* zinc-blende CdS in F-43m, Bi on Cd's site: r2SCAN meta-GGA Q_Bader(Bi), q = +1 1.33 e